First-principles data

Cs2CO3 (P63/mcm)
functional: PBE
calculated lowest direct bandgap: 3.632 eV

beta-HGaO₂
functional: GW (G0W0@PBE)
calculated lowest direct bandgap: 5.457 eV
measured: HGaO2 (α, orthorhombic, Pnma): optical gap 5.27 eV (direct allowed, sol-gel film on quartz annealed at 300 C, UV-VIS absorption)

BiCuBr₄ (Cmmm)
functional: HSE06
calculated lowest direct bandgap: 1.843 eV

zinc-blende CdTe, ε_biax = +1% in the (111) plane
functional: HSE06
calculated lowest direct bandgap: 1.340 eV
measured: unstrained CdTe (zincblende, F-43m): band gap 1.56 eV (300 K)

ordered In₀.₆Al₀.₄Sb (C2), in the Ga₃Al₂Sb₅ lattice
functional: HSE06@PBE
calculated lowest direct bandgap: 1.782 eV

InAl₅N₆ (P31m)
functional: GW (G0W0@PBE)
calculated lowest direct bandgap: 4.212 eV

Bi₂Mg₂Ca (P-3m1), under uniaxial strain of +0.5% in the [1-100] direction
functional: GW (G0W0@PBEsol)
calculated lowest direct bandgap: 1.000 eV

ordered Si₀.₅Ge₀.₅ (P-6m2)
functional: LDA
calculated lowest direct bandgap: 0.427 eV

BaTaNO2 (P4/mmm)
functional: HSEsol
calculated lowest direct bandgap: 1.412 eV

VNaPO₅ (C2/c), alternating spin-up and spin-down (001) planes
functional: r²SCAN+rVV10
calculated lowest direct bandgap: 0.645 eV

2H-AlCuO₂, under uniaxial strain of -3% in the [0001] direction
functional: PBEsol
calculated lowest direct bandgap: 2.494 eV

BiSb₃Sn₄O₁₄ (R-3m)
functional: PW91
calculated lowest direct bandgap: 2.222 eV